Calculated properties

We ran rev-vdW-DF2 on Hf(MeCp)2(NH) adsorbed on Hf/N-terminated HfN(100) (remark: this method missed its lab check; an adsorbate's ring lies on the surface, and has nearly left its metal) and found that its formation energy referenced to solid Hf and gas-phase CH4, NH3 and H2 is 8.14 eV.

When one HCl molecule on monolayer h-BN (free-standing) with a bicyclic 10-atom pore, one H on each of its 8 edge atoms (the relaxed defect's two sides differ, and one is called the upper, at the transition state for passing through) is calculated with r2SCAN+rVV10, the pore dilation, mean in-plane movement of the nearest H atoms away from the guest is 0.13 Å and the pore dilation, mean in-plane movement of the nearest N atoms away from the guest is 0.08 Å.

When the etch step PF3(g) → F (on 1 Ga) + PF2 (on 1 As) (PF3 breaking its P-F bond) on clean GaAs(110) surface (1.35 nm² cell) is calculated with r2SCAN+rVV10 (remark: not checked against measurements), the activation barrier relative to the adsorbed reactants is 0.71 eV, the ETS (relative to separated reactants) is 0.17 eV, the reverse activation energy is 0.32 eV and the overall activation energy (maximum energy increase from any state to any subsequent state) is 0.71 eV.

We ran DFT-r2SCAN on the (B(Ga) + N(i)) complex in gallium nitride (GaN) (charge 0, Cs symmetry, local vibrational mode: the 8th highest of 10, in a phonon gap) (remark: its lab check passed, but had no case like this) and found that its harmonic vibrational wavenumber is 462 1/cm, its harmonic vibrational frequency with the defect's ¹⁴N replaced by ¹⁵N is 462 1/cm, its harmonic vibrational frequency with the defect's ¹¹B replaced by ¹⁰B is 465 1/cm and its harmonic LVM frequency (¹⁵N instead of ¹⁴N on one atom 1.36 Å away from the defect nitrogen) is 455 1/cm.

When a C atom (in CH3; bonded to 3 H, and to 3 Co of the surface) of the adsorbed product of the step NMe2* → NMe* + CH3* (earlier: NMe2 is adsorbed alone) on pristine Co(0001) (coverage 1.19 per nm²) is calculated with r2SCAN on r2SCAN+rVV10 geometries (remark: the product may have lower forms), the C Bader charge (ground state) is -0.52 e, the net Bader charge of the core-ionized carbon atom, core-hole charge included is -1.23 e and the screening electrons gained by the adsorbate with the core hole (Bader count, which overstates charge transfer) is 0.64.

We ran PBEsol + Kubo-Greenwood on randomly placed Ti atoms on Si sites in titanium monosilicide (TiSi) (space group Pnma) (6.2 per 100 lattice sites, or 12% of the Si sites, begun with parallel moments, atoms at rest, averaged over directions) (remark: may be somewhat high, as the method gives the perfect crystal a resistivity too; the host has few or slow carriers, so it may be off severalfold; relaxed without spin) and found that its residual resistivity ρ_↑ of the spin channel parallel to the initial magnetic moments is 340 uOhm cm and its single-spin-channel residual resistivity ρ0 (spin antiparallel to the initial magnetisation) is 340 uOhm cm.

When an O vacancy near the interface of amorphous HfO2 on amorphous In2O3 (3.7 Å into the amorphous In2O3 from interface 1, at a site bonded to 3 In, Fermi level at the VBM of amorphous In2O3, against O2 molecules) is calculated with HISS (remark: one site in one model; a lower structure may be missing; not checked against measurements), the formation energy for a defect charge of +2 is -1.97 eV.

We ran rev-vdW-DF2 on monolayer AlS (GaSe type) on monolayer HfS2, parallel-stacked, AbC AbbA (sites lettered from the bottom, anions in capitals, strained to a common lattice) (remark: not checked against measurements) and found that its distance from the top atomic plane of the lower layer to the bottom atomic plane of the upper layer is 3.026 Å, its potential step (top vacuum minus bottom vacuum) is 85.5 mV, its rigid-layer shear (C) mode frequency is 20.0 1/cm and its rigid-layer breathing mode frequency is 37.8 1/cm.

We ran DFT-r2SCAN on an O atom (bonded to 3 In and 1 Zn; 3.62 Å from the defect) at interstitial H (charge -1; as a hydroxyl; nearest metals Ga at 2.3 Å, In at 2.5 Å, Ga at 2.5 Å, In at 2.6 Å and In at 2.9 Å) in amorphous In-Ga-Zn oxide (In:Ga:Zn = 3:2:1) (remark: not checked against measurements; a learned potential made the glass; metals trap two of the electrons, and in HSE06 such forms are almost never as stable as charge +1; includes a lasting rearrangement of the glass; without the cell's charged background, about 0.2 eV higher per unit of positive charge; with the core hole its sign may differ) and found that its initial-state contribution to the O 1s binding energy shift from the average over O atoms in the defect-free film is 0.44 eV and its defect-induced initial-state shift in the O 1s binding energy of the same atom is -0.14 eV.

When oxygen-doped GaAlAs2 (P-4m2) with [O_As] = 1.4×10²¹ cm⁻³ (6.25% of that sublattice) (ordered alloy, periodic array of neutral dopants, at the undoped r2SCAN lattice, site symmetry mm2, no spin-orbit coupling) is calculated with TASK on r2SCAN geometries (remark: not checked against measurements; another form is close in energy, and other methods may prefer it), the energy shift of the top of the valence band on doping, with the cores of the host atoms lined up is -0.157 eV, the unfolded weight at the valence band edge Ev is 79 %, the O character of the VBM is 1.6 % and the VB edge exchange splitting (minority spin minus majority spin) is 0.035 eV.

When the O(S) defect in 2H-molybdenum disulfide (2H polytype, at the measured lattice, charge 0, C3v symmetry, local vibrational mode: the 2nd highest of 3, 2-fold degenerate) is calculated with DFT-r2SCAN (remark: may lie within the host's longitudinal optical band), the harmonic vibrational wavenumber is 487 1/cm and the wavenumber ν̃ in the harmonic approximation from the smaller displacement set of the XC functional comparison is 489 1/cm.

When solid Fe(C17H29)(P5) (C17H29 has SMILES CC(C)(C)c1cc(C(C)(C)C)[c-](C(C)(C)C)c1) (molecular crystal, space group P21/c, 4 formula units per primitive cell) is calculated with r2SCAN+rVV10//rev-vdW-DF2 (remark: the same calculation in rev-vdW-DF2 missed its lab check on differences between like compounds), the electronic sublimation energy (no vibrational corrections) is 135.6 kJ mol⁻¹ and the heat of sublimation at 298 K (approximated as static energy − 2RT) is 130.7 kJ mol⁻¹.

When a neutral P atom on As's site in clean InAs (110) (1.57 nm² cell) is calculated with r2SCAN+rVV10, the Bader atomic charge of P in layer 1 is -0.83 e, the q(P) from Bader partitioning, layer 2 is -0.95 e, the QTAIM charge of the P atom in the third atomic layer is -0.96 e, the Bader charge of the P atom in the fourth atomic layer is -0.95 e and the Bader charge of the P atom in the sixth atomic layer is -0.95 e.

When the (Si(Zr) + Ta(Zr)) complex in monoclinic zirconia (space group P21/c) (charge +1, C1 symmetry) is calculated with DFT-r2SCAN, the mean separation of the defect's silicon atom from 3 neighbouring oxygen atoms is 1.659 Å and the net μ_spin is 0 μB.

We ran HSE06 on r2SCAN geometries on an O atom (bonded to 2 In and 1 Zn; 2.94 Å from the defect) at an O vacancy holding two H (charge 0; as two H on metals; the missing O was bonded to 2 In, 1 Ga and 1 Zn; nearest metals Zn at 2.1 Å, In at 2.2 Å, Ga at 2.3 Å, In at 2.4 Å and In at 3.3 Å) in amorphous InGaZnO_x (In/Ga/Zn molar ratio 1/2/1) (remark: such values missed their lab check; a learned potential made the glass) and found that its NQCC C_Q for ¹⁷O is 4.97 MHz.

We ran LAK on r2SCAN geometries on an O atom (bonded to 3 Ga; 3.88 Å from the defect) at an O vacancy holding one H (charge +1; as H on metal; the missing O was bonded to 1 Ga and 2 Zn; nearest metals Zn at 2.0 Å, Ga at 2.1 Å, Zn at 2.3 Å, Ga at 2.9 Å and Ga at 3.2 Å) in amorphous ternary oxide containing gallium and zinc in a mole ratio of 1 to 1 (remark: such values missed their lab check; a learned potential made the glass) and found that its NQCC C_Q for ¹⁷O is 5.03 MHz.

When vacancy-assisted antimony migration in diniobium nitride (Nb2N) (space group P-31m) (on Nb's site, paired with a vacancy of Nb, rich limits set by the pure elements or spontaneous vacancies, ignoring other compounds) is calculated with PBEsol on r2SCAN geometries (remark: the same calculation in r2SCAN missed its lab check; diffusion in real samples may be far faster), the Nb-rich activation energy for diffusion via equilibrium vacancies is 5.83 eV and the N-rich activation energy for diffusion via equilibrium vacancies is 4.23 eV.

We ran r2SCAN+rVV10 on a C atom (in C2H5; bonded to 2 H and C, and to Ge of the surface) of reacted ZnEt2 (split into C2H5ClZn (with Cl from the slab, on Cl) and C2H5 (on Ge)) on Si0.5Ge0.5(100)-(2×1):Cl with one Cl per dimer atom (coverage 0.82 per nm²) (remark: one random arrangement of the alloy; other products may be lower) and found that its C–H bond length is 1.09 Å, its length of the C–C bond is 1.52 Å, its carbon–germanium bond distance to the surface is 1.98 Å and its vertical offset Δz from the highest non-H atom of the pre-adsorption surface is 0.0 Å.

When B-doped anatase TiO2 (3 B substituting for Ti and 1 interstitial B per 12 formula units) (lowest arrangement found, stress-free, space group P1, the ideal anatase cell's axes a ≤ b) is calculated with PBEsol on r2SCAN+rVV10 geometries (remark: this method missed its lab check), the ε∞ along a is 5.40, the optical dielectric constant along the b axis is 5.23 and the high-frequency relative permittivity parallel to the c axis is 4.94.

When the (C(As) + O(As)) complex in aluminum arsenide (AlAs) (charge 0, atom: O with 3 Al at 1.92 to 1.93 Å, part of the defect) is calculated with r2SCAN ΔSCF (remark: such values missed their lab check; one k-point can split like atoms by about 0.3 eV), the O 1s BE shift referenced to the oxygen-on-arsenic defect with charge +1 is -0.28 eV, the O 1s initial-state CLS vs. O_As (q = +1) is -0.32 eV and the final-state contribution to the O 1s core-level shift relative to O on the As site in charge state +1 is 0.04 eV.

When interstitial oxygen close to the interface of a-SiO2 on 1L MoS2 (7.8 Å into the amorphous SiO2 from interface 2, bonded to 1 O + 1 Si at charge 0, bonded to 2 Si at charge -2) is calculated with HSE06+D3(BJ) (remark: one site in one model; a metastable level; this method missed its lab check; includes rebonding), the ΔQ = (Σ mi ΔR_i²)^½ between charge states 0 and -1 is 13.6 amu^½ Å.

We ran DD-PBE0 on r2SCAN+rVV10 geometries on anatase TiO2 with 1 Sc for Ti and 1 interstitial Li in 16 formula units (lowest arrangement found, stress-free, space group Pmm2) (remark: not checked against measurements) and found that its computed band-gap energy is 3.48 eV.

We ran B3LYP-D4/C-PCM on Hf(OSiH3)2(OH)-OSiH3(aq) (before any attack on the bond shown by the dash) and found that its d(Hf–O) for the bond to the leaving group is 1.974 Å.

We ran PBEsol on r2SCAN+rVV10 geometries on a Pca2_1 HfO2 (111) slab in vacuum (6 cation layers) (polar axis c, 1×2 cell, with 2 × (OH⁻ added on the positive face and H⁺ added on the negative face), doped with 2 La for Hf and 1 O vacancy per 90 Å² cell, dopants in the outermost cation layer at the polarization's positive face) (remark: not checked against measurements; sensitive to the arrangement of H) and found that its doping-induced shift of the vacuum level at the positive polar face relative to that at the negative polar face is -0.25 eV.